Compound; Space group; System; Theory; Workfunction [eV]
TiPdZnAl; F-43m; (110) surface, 4.4 Å film; DFT (PBEsol); 4.53